DFT results

[r2SCAN] monoclinic iron monosilicide (FeSi) [C2/m, no. 12]: formation energy = -0.16 eV per atom; vs measured: FeSi (P213): formation enthalpy = -76.9 kJ/mol (298 K)
[r2SCAN+rVV10] orthorhombic Nb2Se5Zn2 [Pca21, no. 29]: density = 5.91 g/cc, E_hull (compound itself excluded from the hull) = 80 meV atom⁻¹, E_coh = 4.25 eV per atom, DOS at EF = 0.20 per eV per atom
[r2SCAN] Ta2NiC2 [I4/mmm]: formation energy = -0.58 eV per atom
[PBEsol] orthorhombic As2Ni8V [Immm, no. 71]: density = 8.83 g/cc, E_hull (compound itself excluded from the hull) = 46 meV atom⁻¹, DOS at EF = 0.70 per eV per atom
[r2SCAN+U] monoclinic O3TaTi [P21, no. 4]: largest site-resolved magnetic moment = 0.65 μB, μ0M = 0.02 T, abs(P(EF)) = 4 %
[r2SCAN] tetragonal GaO3Y [I41/a, no. 88], no spin: density = 5.61 g/cc, E_coh = 6.12 eV per atom
[r2SCAN] hexagonal InMn6Sb (11-20) surface [P-6m2, no. 187]: workfunction = 3.96 eV
[r2SCAN] cubic indium(I) oxide (In2O) [Pn-3m, no. 224]: calculated bandgap energy = 0.00 eV
[diffusion Monte Carlo on cohesion (with LDA's fixed nodes, against r2SCAN)] B1 aluminium nitride: diffusion Monte Carlo correction to the cohesive energy = -0.03 eV per atom
[HSE06] orthorhombic AlO4Os [Cmmm, no. 65]: calculated bandgap energy = 0.00 eV
[r2SCAN+rVV10] triclinic MoSe5Sn [P1, no. 1]: density = 5.47 g/cc, E_hull (compound itself excluded from the hull) = 61 meV atom⁻¹, E_coh = 3.73 eV per atom
[HSE06] AgGaS2 [Fd-3m]: calculated bandgap energy = 0.57 eV; vs measured: AgGaS2 (I-42d): band gap = 2.56 eV
[r2SCAN] cubic Ni2S4Si [Fd-3m, no. 227]: largest site-resolved magnetic moment = 1.36 μB, μ0M = 0.00 T, energy change from FM to the most stable non-FM ordering = -52 meV per magnetic atom
[derived from diffusion Monte Carlo on cohesion (with LDA's fixed nodes) and from the RPA on formation and cohesion (on r2SCAN's orbitals)] orthorhombic AsB2 [Fddd, no. 70]: RPA underestimation of the cohesive energy = 0.32 eV per atom
[r2SCAN] CaP4 [P21/c]: formation energy = -0.60 eV per atom
[r2SCAN+U] tetragonal Ba2O24Re3Sr6Ti5 [P4/mmm, no. 123]: net magnetisation per magnetic atom with non-collinear spins allowed = 0.00 μB
[diffusion Monte Carlo on cohesion (with LDA's fixed nodes, against r2SCAN+rVV10)] rhombohedral AlAsF6 [R-3, no. 148]: diffusion Monte Carlo correction to the cohesive energy = -0.11 eV per atom
[r2SCAN+rVV10] Rh2SiSe5 [Cm]: net magnetic moment μ = 0.00 Bohr magnetons per atom
[r2SCAN+rVV10] tetragonal Ca4P2Te (110) surface [I-42d, no. 122]: surface energy σ = 0.92 J m-2
[r2SCAN] tetragonal Co2Th [I41/amd, no. 141] (remark: the magnetic order is undecided): largest site-resolved magnetic moment = 1.62 μB, μ0M = 0.00 T, abs(P(EF)) = 0.00 %, energy change from FM to the most stable non-FM ordering = -1 meV per magnetic atom
[r2SCAN] monoclinic CaF2P2Pt3 [C2/m, no. 12]: formation energy = -1.84 eV per atom
[r2SCAN] GeV2S4 [P-3m1]: largest site-resolved magnetic moment = 2.43 μB, μ0M = 0.00 T, energy change from FM to the most stable non-FM ordering = -87 meV per magnetic atom
[r2SCAN] YScPa2O8 [P-42m]: G-modulus = 76 GPa, E-modulus = 201 GPa
[r2SCAN] tetragonal Cu2O2Sr (100) surface [I41/amd, no. 141] (remark: may be polar): surface energy σ = 0.96 J m-2
[r2SCAN] monoclinic F8Mg3Na2 [C2/m, no. 12]: atomic volume = 12.4 Å³ per atom
[r2SCAN+rVV10] Zn2SnSb2 [C2/m], (100) surface: surface energy σ = 0.59 J m-2
[r2SCAN] Pb2TiTcO6 [C2/m], (110) surface: surface energy σ = 0.87 J m-2
[r2SCAN] Ba3Sn3Bi4 [R-3m]: formation energy = -0.56 eV per atom
[r2SCAN] trigonal La3O4 [P-3m1, no. 164]: density = 5.87 g/cc, E_hull (compound itself excluded from the hull) = 88 meV atom⁻¹, E_coh = 6.73 eV per atom, DOS at EF = 0.13 per eV per atom
[r2SCAN] monoclinic Cr3PoTe3 [Cm, no. 8]: atomic volume = 25.6 Å³ per atom
[PBEsol] rhombohedral AlBeCu8Ga6Li7Sc8 [R3m, no. 160]: net magnetic moment μ = 0.00 Bohr magnetons per atom
[r2SCAN] orthorhombic silver difluoride (AgF2) [Cmce, no. 64]: net magnetic moment μ = 0.00 Bohr magnetons per atom